DFT results

Mn$_{2}$Ga$_{2}$O$_{5}$ [#194] was studied in r2SCAN+U, where its volume equals 11 Å³ per atom.
Within r2SCAN, Hf$_{4}$Mn$_{2}$In$_{5}$ [#10] is found to have a volume of 21 Å³ per atom.